We ran r2SCAN on tetragonal Pd9ZnIn2 (P4/mmm) and found that its imaginary dielectric function ε_2 (interband only) at 3 eV is 9.7 and its imaginary dielectric function ε_2 (interband only) at 5 eV is 5.1. When Pt2AlCrO8 (Immm) is calculated with r2SCAN, the Cr quadrupolar coupling constant C_Q (absolute value) is 23.8 MHz and the maximum chromium nuclear quadrupole resonance (NQR) frequency is 12.1 MHz. We ran r2SCAN on tetragonal Ni9Zn2Al (P4/mmm) and found that its average interband dielectric loss factor ε″ over the 800–2500 nm band is 50. When rhombohedral YMg2Rh4Sn (R-3m) is calculated with r2SCAN, the Y 4d PDOS at E_F (states/eV/Y atom) is 0.21, the Rh 4d PDOS at E_F (states/eV/Rh atom) is 0.24, the Sn 5s PDOS at E_F (states/eV/Sn atom) is 0.020 and the Sn 5p PDOS at E_F (states/eV/Sn atom) is 0.28. When orthorhombic FeNi3 (Cmmm) is calculated with r2SCAN, the E_form is -0.06 eV/atom. We ran r2SCAN on tetragonal Pd4CuAl3 (P4/mmm) and found that its abs. cross section per particle volume (small sphere in water, 400–700 nm) is 33 μm²/μm³ and its abs. cross section per particle volume (small sphere in water, 700–1350 nm) is 4.0 μm²/μm³. We ran r2SCAN on fcc Y and found that its imaginary dielectric function ε_2 (interband only) at 3 eV is 8.3 and its imaginary dielectric function ε_2 (interband only) at 5 eV is 2.8. When the 155Gd Mössbauer spectrum of Gd2Cu2In (P4/mbm) is calculated with r2SCAN, the δ(Gd) relative to the SmPd3 source is 0.30 mm/s, the eQV_zz(Gd) is 2.49 mm/s, the principal component of the electric field gradient at the gadolinium site is 5.67 ×10²¹ V/m² and the quadrupole asymmetry parameter for gadolinium is 0.75. When monoclinic K3ZnF6 (P2_1/c) is calculated with r2SCAN, the resistivity × MFP, worst axis is 113 ×10⁻¹⁶ Ω m² and the transport spin polarization P_t is -100 %. When thortveitite-type Cd2V2O7 is calculated with r2SCAN, the mean atoms-in-molecules (AIM) charge on Cd is 1.43 e, the mean atoms-in-molecules (AIM) charge on V is 2.29 e and the mean atoms-in-molecules (AIM) charge on O is -1.06 e. We ran r2SCAN on Na3FeS3 (P21/c) and found that its E_form is -1.12 eV/atom. We ran r2SCAN on orthorhombic SrGa3CmO7 (Cmm2) and found that its occupation number n_5f per Cm atom is 7.1, its mean energy of filled Cm 5f states referenced to the top of the valence band is -0.71 eV, its per-atom electron population of the occupied O(2p) states is 5.0 and its DOS-weighted average of E − E_VBM over occupied O 2p states is -2.21 eV. When hexagonal Ni7B3 (P6_3mc) is calculated with r2SCAN, the principal component of the electric field gradient at the boron site is -0.57 ×10²¹ V/m², the quadrupole asymmetry parameter for boron is 0.14, the B quadrupolar coupling constant C_Q (absolute value) is 0.560 MHz and the maximum boron nuclear quadrupole resonance (NQR) frequency is 0.281 MHz. When hexagonal CsV3O6(SeO3)2 (P6_3) is calculated with r2SCAN, the E_form is -1.96 eV/atom. When tetragonal CuIn2Se4 (I-4) is calculated with r2SCAN+rVV10, the abs. cross section per particle volume (small sphere in water, 400–700 nm) is 5.2 μm²/μm³ and the abs. cross section per particle volume (small sphere in water, 700–1350 nm) is 14 μm²/μm³. When triclinic Na2FeGeCl6 (P1) is calculated with r2SCAN+U shifted to the HSE06 gap, the photon energy hν at the 1 per micron onset of direct absorption is 3.70 eV, the calculated absorption onset relative to the band gap is 0.02 eV, the photon energy hν at the 10 per micron onset of direct absorption is 4.00 eV, the optical absorption coefficient for vertical transitions at a wavelength of 589 nm is 0.00 per μm and the ideal PCE at 0.5 μm absorber thickness (direct transitions only) is 0.6 %. We ran r2SCAN on monoclinic Co5Ir (C2/m) and found that its electronic density of states N(E_F) with SO coupling is 0.73 per eV per atom and its cohesive energy with SOC is 4.91 eV/atom. When Ca2Pt4CuSi3 (P-4m2) is calculated with r2SCAN (remark: elastically unstable), the calculated density is 9.63 g/cc. We ran r2SCAN on Y2PdGa6 (P-3m1) and found that its Bader volume averaged over Y sites is 16.2 Å³, its Bader volume averaged over Pd sites is 20.4 Å³ and its Bader volume averaged over Ga sites is 18.9 Å³. When rhombohedral RaFeO3 (R3m) is calculated with r2SCAN+U shifted to the HSE06 gap, the calculated absorption onset relative to the band gap is 0.05 eV, the photon energy hν at the 10 per micron onset of direct absorption is 2.26 eV, the optical absorption coefficient for vertical transitions at a wavelength of 589 nm is 3.4 per μm and the ideal PCE at 0.5 μm absorber thickness (direct transitions only) is 20.8 %. When orthorhombic TaPdP2 (Pnma) is calculated with r2SCAN, the average interband dielectric loss factor ε″ over the 800–2500 nm band is 33. We ran r2SCAN on Y2Ag3Si (Fmmm) and found that its Ag–Si nearest-neighbor distance is 2.52 angstrom and its Y–Ag nearest-neighbor distance is 3.14 angstrom. When monoclinic CsPaSe2 (P2_1/m) is calculated with r2SCAN+rVV10, the Bader volume averaged over Cs sites is 36.0 Å³, the Bader volume averaged over Pa sites is 23.3 Å³ and the Bader volume averaged over Se sites is 34.6 Å³. We ran r2SCAN+rVV10 on cubic MoSAt (F-43m) and found that its mean atoms-in-molecules (AIM) charge on Mo is 1.04 e, its mean atoms-in-molecules (AIM) charge on S is -0.75 e and its mean atoms-in-molecules (AIM) charge on At is -0.29 e.